Calculated properties

non-crystalline InGaZnO4 formed by cooling at 270 kelvin per picosecond, Ga atom (bonded to 4 O; 3.36 Å from the defect) at an O vacancy (charge 0; the missing O was bonded to 2 In and 1 Ga; nearest metals In at 1.0 Å, In at 2.2 Å, Ga at 2.9 Å, Ga at 3.4 Å and Zn at 3.7 Å); r2SCAN (remark: such values missed their lab check; a learned potential made the glass; the structure isn't a minimum in HSE06); C_Q(⁷¹Ga) -7.9 MHz; quadrupolar asymmetry parameter ηQ 0.80